We ran r2SCAN meta-GGA on Na3H2I [Immm] and found that its formation energy is -0.66 eV per atom. We ran r2SCAN meta-GGA on BaNi$_{2}$In [P6$_{3}$/mmc] and found that its formation energy is -0.19 eV per atom. When Y$_{3}$RhGa$_{3}$Ge$_{2}$ [P$\bar{6}$2m] is calculated with r2SCAN meta-GGA, the formation energy is -0.90 eV per atom. We ran r2SCAN meta-GGA on K3HSe2O8 [C2/c] and found that its formation energy is -1.38 eV per atom. When BaAgScTe$_{3}$ [P2$_{1}$/m] is calculated with r2SCAN+rVV10, the formation energy is -1.37 eV per atom. When Y$_{5}$Rh$_{6}$Zn [Immm] is calculated with r2SCAN meta-GGA, the formation energy is -0.79 eV per atom. We ran r2SCAN meta-GGA on U$_{2}$Cr$_{30}$P$_{19}$ [P$\bar{6}$] and found that its formation energy is -0.47 eV per atom. We ran r2SCAN meta-GGA on YPd$_{9}$In$_{2}$ [P4/mmm] and found that its formation energy is -0.61 eV per atom. We ran r2SCAN meta-GGA on Yb$_{2}$IrIn$_{8}$ [P4/mmm] and found that its formation energy is -0.47 eV per atom. We ran r2SCAN meta-GGA on InTiS$_{2}$ [R$\bar{3}$m] and found that its formation energy is -1.19 eV per atom. We ran r2SCAN meta-GGA on SrMg$_{5}$Ge$_{3}$ [Cmcm] and found that its formation energy is -0.38 eV per atom. We ran r2SCAN meta-GGA on SrRhZnGe$_{2}$ [I$\bar{4}$m2] and found that its formation energy is -0.55 eV per atom.